DFT results

At the DFT (LDA) level, a neutral Ba vacancy in tetragonal Ba1 H1 Li1 O1 [P4/nmm] (32-atom cell) (remark: doubtful: the moment doesn't fit the electron count, so bands are partly filled on this k-mesh) shows a net spin magnetization integrated over the cell of 1.276 μB and a maximum local spin moment of 0.103 μB. According to WC, tetragonal As4 Cd1 In2 Si1 [I-42m] has an enthalpy of formation of -0.1 eV per atom. According to N12, the (010) surface of monoclinic Ti2 W1 [P2_1/m] (8.9 Å film) (remark: doubtful: it includes the strain energy of another functional's geometry) has a surface energy γ of 2.3 J/m². According to DFT-HSE06, a slab model of the (001) surface of Ga1 Pd1 Sc1 (about 8 Å thick, with In for the outermost Ga) has a calculated band gap Eg of 0.0 eV. According to DFT-HSE06, C substituting for N (site 3 of 3) in B3N2P [C222] (1 in 8) has a calculated maximum bandgap in the neighbourhood of the Fermi energy of 1.169 eV and a calculated gap between the highest occupied and lowest unoccupied levels of 0.000 eV. According to HISS, the (100) surface of orthorhombic C1 Na1 Np1 O5 [Pmn2_1] (4.9 Å film) has a maximum local spin moment of 1.509 μB. According to DFT (LDA), orthorhombic F5 Rb2 Ti1 [Immm] has a mean density of states in a window of roughly ±0.2 eV centred on EF of 0.503 states/eV per atom, a spin polarization near EF of 100 % and a maximum local spin moment of 0.888 μB. According to rVV10, Hf2ZrS4Se2 [P3m1] has a calculated maximum bandgap in the neighbourhood of the Fermi energy of 0.568 eV and a calculated gap between the highest occupied and lowest unoccupied levels of 0.568 eV.